Simulation summary

* In$_3$P$_2$As (P3m1): PET-OMat-S (machine-learned potential) mean atomic volume 27.5 A^3/atom